- AlGaN6Sc4 [C2/m], +0.8% equibiaxial strain in (001): PBEsol static εr 91